First-principles data

PBE0-D3(BJ) gives the gas-phase reaction BEt2 → BEt + Et a B-C distance to the leaving ligand in the reactant of 1.545 Å, a total Wiberg-Mayer bond order to the leaving ligand of 1.08, a relaxed force constant of the bond that breaks of 373 N/m, a Bader charge on the leaving ligand in the reactant of -0.68 e and an electronic dissociation energy to unrelaxed fragments of 382 kJ/mol.
PBE0-D3(BJ) gives the gas-phase reaction BMe2(tBu) → BMe2 + tBu a B-C distance to the leaving ligand in the reactant of 1.590 Å, a total Wiberg-Mayer bond order to the leaving ligand of 0.94, a relaxed force constant of the bond that breaks of 331 N/m, a Bader charge on the leaving ligand in the reactant of -0.65 e and an electronic dissociation energy to unrelaxed fragments of 435 kJ/mol.
PBE0-D3(BJ) gives the gas-phase reaction BMe(NH2)2 → B(NH2)2 + Me a B-C distance to the leaving ligand in the reactant of 1.581 Å, a total Wiberg-Mayer bond order to the leaving ligand of 0.98, a relaxed force constant of the bond that breaks of 367 N/m, a Bader charge on the leaving ligand in the reactant of -0.66 e and an electronic dissociation energy to unrelaxed fragments of 490 kJ/mol.
PBE0-D3(BJ) predicts that the gas-phase reaction BMe2(SiH3) → BMe(SiH3) + Me has a B-C distance to the leaving ligand in the reactant of 1.560 Å, a total Wiberg-Mayer bond order to the leaving ligand of 1.07, a relaxed force constant of the bond that breaks of 369 N/m, a Bader charge on the leaving ligand in the reactant of -0.66 e and an electronic dissociation energy to unrelaxed fragments of 479 kJ/mol.